{"compound": "Br6 Cr1 F1 Li4", "space_group": "F4̄3m, #216", "method": "r2SCAN+U", "shear modulus [GPa]": 7, "Young's modulus [GPa]": 19}
{"compound": "perovskite-type GdRh₃B", "method": "r2SCAN meta-GGA", "shear modulus [GPa]": 89, "Young's modulus [GPa]": 232}
{"compound": "Cd1 Eu1 Si1", "space_group": "P6₃mc, #186", "method": "r2SCAN meta-GGA", "shear modulus [GPa]": 34.2, "Young's modulus [GPa]": 84}
{"compound": "Ba₂AlTaO₆ (barium aluminum tantalate)", "space_group": "Fm3̄m, #225", "method": "DFT (PBE)", "shear modulus [GPa]": 93.1, "Young's modulus [GPa]": 234}
{"compound": "Ca2 Eu1 O6 W1", "space_group": "R3, #146", "method": "r2SCAN meta-GGA", "shear modulus [GPa]": 56, "Young's modulus [GPa]": 146}
{"compound": "AuScF8", "space_group": "C2/m", "method": "r2SCAN+rVV10", "shear modulus [GPa]": 14, "Young's modulus [GPa]": 35}
{"compound": "B2 Co3 Gd1", "space_group": "P6/mmm, #191", "method": "r2SCAN meta-GGA", "shear modulus [GPa]": 133.2, "Young's modulus [GPa]": 328}
{"compound": "ThIrZn", "space_group": "P-62m", "method": "r2SCAN meta-GGA", "shear modulus [GPa]": 42, "Young's modulus [GPa]": 113}
{"compound": "Eu3 P1 Pt3 Si2", "space_group": "P6̄2m, #189", "method": "r2SCAN+rVV10", "shear modulus [GPa]": 39, "Young's modulus [GPa]": 104}
{"compound": "CrGeO4", "space_group": "C2/m", "method": "r2SCAN+U", "shear modulus [GPa]": 131, "Young's modulus [GPa]": 333}
{"compound": "Ni1 O6 Pt1 Rh2", "space_group": "R3, #146", "method": "r2SCAN+U", "shear modulus [GPa]": 98.7, "Young's modulus [GPa]": 259}
{"compound": "O6 Rb2 Se2 Zn1", "space_group": "R3̄m, #166", "method": "r2SCAN+rVV10", "shear modulus [GPa]": 29, "Young's modulus [GPa]": 76}